{"compound": "Ca3Rh4Si4", "space_group": "I-43m", "method": "DFT (r2SCAN)", "cell volume per atom [Å³/atom]": 18.4}